Computed values

When gaseous HfCpMe2⁺ (singlet, cation of: (cyclopentadienyl)dimethylhafnium) is calculated with ωB97X-D3(BJ), the zero-point energy is 4.187 eV.